Simulation summary

compound	system	theory	remark	net Ir gain per ALD cycle at a substrate temperature of 100 °C [atoms/nm²]	net Ir gain per ALD cycle at a substrate temperature of 200 °C [atoms/nm²]
thermal ALD of Ir on Ir(111) from Ir(acac)(CO)2, then NH3	doses: 10 Pa for 2 s then 100 Pa for 10 s, with 5 s purges, acac: acetylacetonate	a mean-field microkinetic model on optB88-vdW//rev-vdW-DF2 (worse than guessing on published processes)	this model missed its lab check; the model has no sink for the precursor's carbon, so any that stays limits growth; no growth of Ir, with solid C favoured; that may be false, as this functional puts deposition too far uphill	0.00	0.00